1. NdSF(001) on a silicon(100) substrate, lattice match 2: r²SCAN+rVV10 shortest distance across the interface 2.28 angstrom, dipole potential step across the interface -0.00107 eV
2. cobalt aluminide (100) on a strontium bismuth tantalate (100) substrate: r²SCAN+rVV10 shortest distance across the interface 1.84 angstrom, dipole potential step across the interface -1.35 eV
3. Pm-3m CsPbBr3(100) on Fd-3m Si(100): r²SCAN+rVV10 shortest distance across the interface 2.33 angstrom, dipole potential step across the interface -0.510 eV
4. SrMg2Bi2(0001) on a trigonal silica(10-10) substrate: r²SCAN+rVV10 shortest distance across the interface 1.86 angstrom
5. copper(111) on an yttrium disilicate (110) substrate: r²SCAN+rVV10 shortest distance across the interface 2.07 angstrom, dipole potential step across the interface 1.05 eV
6. LaPd3(111) on a Ba2HfS4(001) substrate: r²SCAN+rVV10 shortest distance across the interface 2.52 angstrom, dipole potential step across the interface 0.632 eV
7. P-3m1 TiSe2(0001) on Pmn21 Cu2ZnSiS4(010): r²SCAN+rVV10 shortest distance across the interface 2.51 angstrom, dipole potential step across the interface 0.412 eV
8. cubic carbon(110) on a cuprous oxide (110) substrate: r²SCAN+rVV10 shortest distance across the interface 1.97 angstrom
9. Fm-3m Ag(110) on Pmn21 Cu2HgSiS4(010): r²SCAN+rVV10 shortest distance across the interface 2.58 angstrom, dipole potential step across the interface -0.300 eV
10. Ru2Si(001) on a tetragonal lead titanate (100) substrate: r²SCAN+rVV10 shortest distance across the interface 1.77 angstrom, dipole potential step across the interface 0.764 eV
11. tantalum hemicarbide (01-11) on a beryllium telluride (110) substrate: r²SCAN+rVV10 shortest distance across the interface 1.74 angstrom, dipole potential step across the interface 0.380 eV
12. Pm-3m HfIr3(111) on R-3m KLaTe2(01-12), fit 2: r²SCAN+rVV10 shortest distance across the interface 2.66 angstrom, dipole potential step across the interface -0.258 eV
13. ThIr5(10-10) on a SrMg2As2(10-11) substrate: r²SCAN+rVV10 shortest distance across the interface 2.48 angstrom, dipole potential step across the interface 0.983 eV
14. I-4 Ni3P(101) on P-1 Ca2V2O7(001): r²SCAN+rVV10 shortest distance across the interface 1.83 angstrom, dipole potential step across the interface 0.827 eV
15. InPS4(100) on an indium arsenide (100) substrate: r²SCAN+rVV10 shortest distance across the interface 2.24 angstrom, dipole potential step across the interface -0.152 eV
16. tantalum(100) on a calcium oxide (100) substrate: r²SCAN+rVV10 shortest distance across the interface 2.18 angstrom, dipole potential step across the interface 3.29 eV
17. Pmn21 Cu2MgSiSe4(010) on Fd-3m Si(111): r²SCAN+rVV10 shortest distance across the interface 2.26 angstrom
18. P-6m2 NbN(10-10) on R-3m CaCN2(01-12), fit 2: r²SCAN+rVV10 shortest distance across the interface 2.07 angstrom, dipole potential step across the interface 1.84 eV
19. RbHoO2(10-14) on a silicon(111) substrate: r²SCAN+rVV10 shortest distance across the interface 1.72 angstrom
20. magnesium(0001) on a BaSiN2(010) substrate: r²SCAN+rVV10 shortest distance across the interface 4.09 angstrom, dipole potential step across the interface 2.02 eV
21. sodium bromide (100) on a PdP2O6(010) substrate: r²SCAN+rVV10 shortest distance across the interface 2.31 angstrom
22. tantalum nitride (10-10) (P-6m2) on a titanium nickel tin (100) substrate: r²SCAN+rVV10 shortest distance across the interface 1.98 angstrom, dipole potential step across the interface 1.13 eV
23. platinum(100) on a CaPtO3(010) substrate, lattice match 2: r²SCAN+rVV10 shortest distance across the interface 2.98 angstrom, dipole potential step across the interface 4.00 eV
24. sodium(110) on a thorium tetrachloride (101) substrate: r²SCAN+rVV10 shortest distance across the interface 2.80 angstrom, dipole potential step across the interface -0.994 eV